DFT results

Compound	Space group	System	Method	Result
ordered Sn0.25Ge0.5Si0.25	I-42d, no. 122	H at an interstitial site (H(i))	the study of a defect in HSE06 (with r2SCAN's lattice and size correction)	defect acceptor charge transition level (CTL) relative to E_V from the HSE06 hybrid functional 0.44 eV; deepest defect transition level measured from the nearer of the VBM and CBM (HSE06) 0.44 eV
CaHf(BO3)2	R-3, no. 148	F atom occupying an O lattice site (F(O))	the study of a defect in HSE06 (with r2SCAN's lattice and size correction)	defect acceptor charge transition level (CTL) relative to E_V from the HSE06 hybrid functional 5.42 eV; deepest defect transition level measured from the nearer of the VBM and CBM (HSE06) 1.58 eV; HSE06 donor transition level of the dopant below the conduction-band minimum 1.58 eV
CuBe2GaTe4	I-42m, no. 121	Zn atom occupying a Ga lattice site (Zn(Ga))	the study of a defect in HSE06 (with r2SCAN's lattice and size correction)	defect acceptor charge transition level (CTL) relative to E_V from the HSE06 hybrid functional 0.22 eV; deepest defect transition level measured from the nearer of the VBM and CBM (HSE06) 0.22 eV
ordered Mg0.75Cd0.25Te	P-4m2, no. 115	Co atom occupying a Cd lattice site (Co(Cd))	the study of a defect in HSE06 (in r2SCAN+rVV10's lattice)	defect acceptor charge transition level (CTL) relative to E_V from the HSE06 hybrid functional 2.26 eV; deepest defect transition level measured from the nearer of the VBM and CBM (HSE06) 0.51 eV
(C4H4N2)(C2I2)	P-1, no. 2	O atom occupying a N lattice site (O(N))	the study of a defect in HSE06 (with r2SCAN+rVV10's lattice and size correction)	defect acceptor charge transition level (CTL) relative to E_V from the HSE06 hybrid functional 3.43 eV; deepest defect transition level measured from the nearer of the VBM and CBM (HSE06) 0.61 eV; HSE06 donor transition level of the dopant below the conduction-band minimum 2.83 eV
ordered Sn0.25Ge0.75O2	Immm, no. 71	Al atom occupying a Sn lattice site (Al(Sn))	the study of a defect in HSE06 (with r2SCAN's lattice and size correction)	defect acceptor charge transition level (CTL) relative to E_V from the HSE06 hybrid functional 0.60 eV; deepest defect transition level measured from the nearer of the VBM and CBM (HSE06) 0.60 eV
uzonite (As4S5)	-	Al atom occupying an As lattice site (Al(As))	the study of a defect in HSE06 (with r2SCAN+rVV10's lattice and size correction)	defect acceptor charge transition level (CTL) relative to E_V from the HSE06 hybrid functional 2.30 eV; deepest defect transition level measured from the nearer of the VBM and CBM (HSE06) 0.28 eV
low quartz (SiO2)	-	Al atom occupying a Si lattice site (Al(Si))	the study of a defect in HSE06 (with r2SCAN's lattice and size correction)	defect acceptor charge transition level (CTL) relative to E_V from the HSE06 hybrid functional 1.36 eV; deepest defect transition level measured from the nearer of the VBM and CBM (HSE06) 1.36 eV